Formula; Symmetry; System; Method; Remark; Result
Mn4GeS8(001) surface; F-43m; 9.3 Å slab; PBEsol+DMFT; -; "largest lasting moment of a d shell in the paramagnet 3.725 μB; largest instantaneous moment of a d shell 3.872 μB"
Sc2HfRu3; P-3m1; copper dopant on a ruthenium site (next to 1 Hf and 7 Sc), 1/18 substitution; BEEF-vdW; doubtful: it includes the strain energy of another functional's geometry; substitution energy 0.22 eV
SrRuIrSi2(100) surface; I-4m2; 6.2 Å slab; DFT (PBEsol); -; work function 3.99 eV
SrRuPb2O6; P21/c; (001) surface, 16.6 Å film; vdW-DF-cx; doubtful: it includes the strain energy of another functional's geometry; surface energy 0.91 J/m2
K3NiO2(100) surface; P4_2/mnm; 12.0 Å slab; DFT (r2SCAN); -; net moment 0.17 μB/atom
InNiO3; Pnma; (001) surface, 10.2 Å film; r2SCAN+rVV10; -; "density of states within about 0.2 eV of the Fermi level 0.158 states/eV per atom; spin polarisation near the Fermi level 98.95 %; largest spin moment on one atom 0.938 μB"
ordered AlAs0.875Sb0.125; Cm; -; DFT (PBEsol); -; "lattice constant a 13.44 Å; lattice constant b 4.058 Å; lattice constant c 14.04 Å"
Fe6SiGe2(10-10) surface; P-62m; 11.2 Å slab; DFT (PBEsol); -; work function 4.74 eV
Cu2ZnSnO4; Pmm2; indium dopant on a copper site (site 1 of 2), 1/8 substitution; r2SCAN+D3(BJ)-ATM; -; "spin polarisation near the Fermi level -22.83 %; net spin moment of the cell 2.215 μB; largest spin moment on one atom 0.607 μB"
Cs2Au2SnS4; C2/c; bismuth dopant on a tin site, 1/4 substitution; DFT (PBEsol); doubtful: the moment doesn't fit the electron count, so bands are partly filled on this k-mesh; "theoretical widest gap near the Fermi level 1.191 eV; theoretical gap between filled and empty levels 0.000 eV"
La5RuSe4(110) surface; I4/m; 13.4 Å slab; DFT (PBEsol); -; work function 2.82 eV
TaGaOCl4; C2; two-dimensional (2D) nanosheet, 1L; r2SCAN+rVV10; -; hole mass (harmonic mean over directions) 0.699 m_e
MnAuO3; P21/m; (100) surface, 8.9 Å film; HISS; not the ground state; net moment 0.80 μB/atom
La2IrAgZn; P-1; neutral silver on the iridium site, 30-atom supercell, referenced to the pure elements; r2SCAN+SOC; doubtful: it includes the strain energy of another functional's geometry; defect formation energy 1.27 eV
Ag5In4; P-1; neutral silver vacancy (next to 6 Ag and 6 In), In-rich limit, 36-atom supercell; DFT (PBEsol); -; defect formation energy 0.41 eV
In3Ga2AlAs6; P2; cadmium dopant on an indium site (site 2 of 2), 1/6 substitution; PET-OMAD-S (machine-learned potential); -; substitution energy 0.61 eV